Simulation summary

Bi2O2(TeO3) [Aem2], gap: HSE06, wavelength: 589, thickness: 500 | r²SCAN with independent particles and HSE06's gap, at 589 nm | refractive index at 589 nm, if that lies below the direct gap: 2.289 | birefringence at 589 nm, if that lies below the direct gap: 0.061
Cd2Sn2AsP3 [C2] | r²SCAN with independent particles and HSE06's gap | spread of the onset of absorption between polarisations: 0.13 eV | electronic permittivity by independent particles: 10.55 | limiting solar efficiency of a film 500 nm thick: 27.5 % | absorption coefficient at 589 nm: 8.88 per μm
Zr4Pd2N [Fd-3m] | r2SCAN meta-GGA | density: 8.08 g/cm³ | energy above competing phases: 0 meV/atom | cohesive energy: 6.12 eV/atom | states at Fermi level: 0.64 per eV per atom
ordered Mg0.2Cd0.8O [I-4] | r²SCAN+rVV10 | bulk modulus: 114 GPa
InPF6 [R-3] | r²SCAN+rVV10 | volume: 13.8 Å³ per atom
CuPS [Pnma] | rev-vdW-DF2 | density: 4.00 g/cm³ | energy above competing phases: -3 meV/atom
RbCuBr2 [C2/c], (021) surface | r²SCAN+rVV10 | surface energy: 0.26 J/m²
A15 Mo3Ge [Pm-3n] | r2SCAN meta-GGA | spread of the superconducting gap over the Fermi surface in r2SCAN, with any correction for spin-orbit coupling: 36 % | London penetration depth without defects in r2SCAN, with any correction for spin-orbit coupling: 41 nm | coherence length without defects in r2SCAN, with any correction for spin-orbit coupling: 414 nm | product of λ and the phonons' mean square energy in r2SCAN, with any correction for spin-orbit coupling: 279 meV² | logarithmic mean energy of the phonons that couple in r2SCAN, with any correction for spin-orbit coupling: 22.7 meV | thermodynamic critical field at 0 K: 15 mT